| Compound | Symmetry | System | Method | Remark | Surface energy [J/m²] |
|---|---|---|---|---|---|
| (111) L12 Rh$_3$Ta surface | - | 17.8 Å film | PBEsol | - | 2.77 |
| (100) Sn$_3$RuY surface | I4mm | 4.7 Å film | PBEsol | doubtful: the cells may differ in a second way, such as a distortion that only some of them made, so their differences needn't come from the stated change | 0.84 |
| (100) orthorhombic magnesium tin nitride surface | - | 14.8 Å film | MS1 | doubtful: it includes the strain energy of another functional's geometry | 1.71 |
| (0001) SnGa$_2$Au$_2$ surface | P6$_3$/mmc | 6.4 Å film | r2SCAN | - | 0.79 |
| (001) ScBN$_2$ surface | C2/m | 14.6 Å film | PET-OMAD-S (machine-learned potential) | - | 0.60 |
| La4Zn3Ga | R-3m | (11-20) surface, 13.1 Å film | HSE06 | doubtful: it includes the strain energy of another functional's geometry | 0.82 |
| (001) Co$_6$Ti$_5$Sc surface | Immm | 6.3 Å film | PET-OMat-S (machine-learned potential) | - | 1.97 |
| (11$\bar{2}$0) RhMgRbCl$_6$ surface | P312 | 9.4 Å film | TM | doubtful: it includes the strain energy of another functional's geometry | 0.42 |
| (100) AlAu$_2$Ca surface | Pnma | 11.2 Å film | r²SCAN+SOC | doubtful: it includes the strain energy of another functional's geometry | 1.23 |
| (001) Al$_5$Ni$_2$ surface | C2/c | 16.5 Å film | HSE06 | doubtful: it includes the strain energy of another functional's geometry | 1.74 |
| (101) Mo$_2$VB$_2$ surface | P4/mbm | 9.6 Å film | PBEsol | - | 3.86 |
| (11$\bar{2}$0) NiRu$_3$ surface | P$\bar{6}$m2 | 6.7 Å film | HSE06 | doubtful: it includes the strain energy of another functional's geometry | 3.31 |
| (101) Au$_4$Nb surface | I4/mmm | 11.4 Å film | SOGGA | doubtful: it includes the strain energy of another functional's geometry | 1.79 |
| (0001) Cu$_2$Ag surface | P3$_1$12 | 13.0 Å film | PBEsol | - | 1.29 |
| La2GaAl2Ge | P-6m2 | (11-20) surface, 6.5 Å film | optB88-vdW | doubtful: it includes the strain energy of another functional's geometry | 1.27 |
| (100) SnAg$_2$S$_2$Se surface | Cmc2$_1$ | 12.2 Å film | r2SCAN | - | 0.19 |
| (001) InPt$_3$Rh surface | Cmcm | 3.9 Å film | r2SCAN | - | 1.84 |
| Ca3VN3 | Cmcm | (001) surface, 5.0 Å film | HISS | doubtful: it includes the strain energy of another functional's geometry | 0.91 |
| In4Sn5 | C2/m | (010) surface, 7.2 Å film | PET-MAD-S 1.6 (machine-learned potential) | - | 0.38 |
| (100) MnSrGe surface | P4/nmm | 6.0 Å film | HSE06 | doubtful: it includes the strain energy of another functional's geometry | 1.12 |
| (001) Ni$_2$Co$_5$ surface | C2/m | 10.8 Å film | PBEsol | - | 3.01 |
| (10$\bar{1}$0) BeCs$_4$P$_2$ surface | R$\bar{3}$m | 5.2 Å film | HSE06 | - | 0.20 |
| (10$\bar{1}$0) In$_6$PtSr$_2$ surface | P$\bar{3}$m1 | 17.1 Å film | r2SCAN | - | 0.54 |
| (100) CuAg$_2$Mg surface | I4/mmm | 4.0 Å film | TM | doubtful: it includes the strain energy of another functional's geometry | 1.29 |
| (001) GaScMg surface | Pnma | 16.6 Å film | BEEF-vdW | doubtful: it includes the strain energy of another functional's geometry | 1.23 |
| (010) PdCs$_2$Te$_2$ surface | Immm | 16.4 Å film | r2SCAN | - | 0.34 |
| (111) PtK$_2$ surface | Fm$\bar{3}$m | 8.6 Å film | HSE06 | - | 0.16 |
| (100) Ga$_2$InSc$_2$N$_5$ surface | C2/m | 10.4 Å film | PET-OMat-S (machine-learned potential) | - | 1.32 |
| (0001) ZnCuAs surface | P$\bar{3}$m1 | 7.2 Å film | PBEsol | - | 0.46 |
| (10$\bar{1}$0) Pt$_5$Co surface | P$\bar{6}$2m | 8.2 Å film | PET-OMat-S (machine-learned potential) | - | 2.05 |
| (010) K$_2$HSBr surface | P2$_1$/m | 12.0 Å film | PBEsol | - | 0.22 |
| (100) silver aluminum disulfide surface | Pna2$_1$ | 9.9 Å film | LDA | doubtful: it includes the strain energy of another functional's geometry | 0.59 |